Simulation summary

Crystal	Space group	experiment	Functional	Result
rock-salt silver(I) bromide	Fm-3m	a = 5.77 Å (fcc)	PBEsol	lattice constant a 5.673 Å
alpha-cristobalite-like carbon dioxide	P4_12_12	CO2 (solid, Pa-3): density 1.56 g/cm³ (solid)	r²SCAN	lattice constant a 4.027 Å; lattice constant c 5.579 Å; density 3.231 g/cm³; mean distance to the nearest neighbour 1.373 Å; shortest distance between two atoms 1.373 Å